Simulation summary

Compound & Symmetry & System & Functional & Remark & Largest lasting moment of a d shell in the paramagnet [μB] & Largest instantaneous moment of a d shell [μB] \\
\hline
Rh5NiAl4 & P4/mmm & neutral point defect V_Al (8-fold site), 40 atoms per supercell & PBEsol+DMFT & - & 0.661 & 1.176 \\
CaFe2Si2(101) & I4/mmm & 7.2 Å thick film & PBEsol+DMFT & - & 1.471 & 2.065 \\
Ba2FeTaO6 & Fm-3m & point defect Mn_Fe, on 1 of 4 sublattice sites & PBEsol+DMFT & not the ground state & 4.721 & 4.747 \\
MnRu5Al4 & P4/mmm & neutral point defect Mn_Al (site 2 of 2), 40 atoms per supercell & PBEsol+DMFT & - & 2.805 & 3.156 \\